cobalt disilicide (space group Fm-3m, No. 225), random distribution of Ge on the Si sublattice, 12.1 defects per 100 lattice sites, i.e. 18% of the Si sublattice; DFT-PBEsol; closest Ge···Ge contact 2.68 Å; d_min(Ge–Co) 2.31 Å; d_min(Ge–Si) 2.64 Å; closest Co···Co contact 3.68 Å; d_min(Co–Si) 2.25 Å; closest Si···Si contact 2.60 Å